Li4MnSn2Se7 (Cc); r2SCAN+rVV10; electron effective mass at 4° from [10−1]: 0.62 mₑ; electron effective mass at 25° from [101]: 0.77 mₑ; electron m* (∥ b): 0.81 mₑ
Li4 O6 Ta1 Y1 (C2); r2SCAN; electron effective mass at 6° from [101]: 1.2 mₑ; electron m* (∥ b): 1.3 mₑ; electron effective mass at 9° from [10−1]: 2.1 mₑ
C13H10Cl2N2O (C2/c); r2SCAN+rVV10; effective mass of electrons at an angle of 20° to the normal of the ab plane: 1.5 mₑ; electron m* (∥ b): 2.8 mₑ; electron effective mass at 2° from [10−1]: 4.2 mₑ
As1 Ba1 Bi1 O6 (P312); r2SCAN; in-plane (ab) electron effective mass: 0.45 mₑ; electron effective mass along c: 0.93 mₑ
Ba4 Hf1 N4 (P-1); r2SCAN; electron effective mass m* along a direction tilted 29° from the reciprocal axis a*: 0.51 mₑ; m_e* at 16° from b: 0.71 mₑ; electron effective mass at 11° from [1−11]: 4.0 mₑ
C4H2Cl2O3 (P-1); r2SCAN+rVV10; electron effective mass m* along a direction tilted 22° from the reciprocal axis a*: 2.9 mₑ; electron effective mass at 6° from [1−1−1]: 7.0 mₑ; m_e* at 17° from b: 22 mₑ
rhombohedral B4C (R-3m); r2SCAN; in-plane (ab) electron effective mass: 1.1 mₑ; electron effective mass along c: 2.2 mₑ
Al1 Ge1 O5 Y1 (Pbam); r2SCAN; electron effective mass along c: 0.48 mₑ; electron m* (∥ b): 0.53 mₑ; electron effective mass along the a axis: 0.56 mₑ